YCuSn [P4/nmm] by DFT-LDA → formation energy -0.63 eV per atom
Li₆PO₅I [F4̄3m] by DFT (PBEsol) → formation energy -2.15 eV per atom
HfZrV₂Ge₂ [I4mm] by r2SCAN meta-GGA → formation energy -0.71 eV per atom
Sn₂GeSi [P6̄m2] by SevenNet-l3i5 (machine-learned potential) → formation energy 0.08 eV per atom
Cd₅S₄Te [P3m1] by DFT-LDA (remark: doubtful: it includes the strain energy of another functional's geometry) → formation energy -0.57 eV per atom
TaNbC [Fmmm] by r2SCAN meta-GGA → formation energy -0.21 eV per atom
CdSc2O4 [P-42m] by HSE06 hybrid DFT → formation energy -2.69 eV per atom
SrNi2Si [Pmmn] by r2SCAN+rVV10 → formation energy -0.50 eV per atom
Zn₄Te₃O [P4̄3m] by HSE06 hybrid DFT → formation energy -0.63 eV per atom
Mg₂Zn₂SeTe₃ [P4̄m2] by rSCAN (remark: doubtful: it includes the strain energy of another functional's geometry) → formation energy -0.84 eV per atom
GaAsSSe₃ [P1] by AM05 → formation energy -0.20 eV per atom
MgCdHg₃Se₅ [R3m] by PET-OMat-S (machine-learned potential) → formation energy -0.48 eV per atom
In5B2Sb3As4 [R3m] by PET-OMAD-S (machine-learned potential) → formation energy 0.19 eV per atom
W₃Rh₂Pt [P3m1] by MS2 → formation energy 0.01 eV per atom
Cs2HfI6 [Fm-3m] by PET-MAD-S 1.6 (machine-learned potential) → formation energy -1.63 eV per atom
MgZr₂Ge [P4/mmm] by MS2 → formation energy -0.34 eV per atom